Calculated properties

1. zinc-blende ZnS (#216), +1.6% (001) biaxial strain: PBE0@PBE calculated E_gap 4.02 eV [measured: unstrained ZnS (zincblende, F-43m): band gap = 3.8 eV (direct)]
2. Be (#194), -2.4% uniaxial strain parallel to [0001]: DFT-PBEsol (remark: doubtful) strain energy per atom 5.666 meV atom⁻¹